{"formula": "hexagonal ScRhAs", "sg": "P6̄2m", "xc": "MS0", "remark": "doubtful: it includes the strain energy of another functional's geometry", "heat of formation [eV atom⁻¹]": -1.2}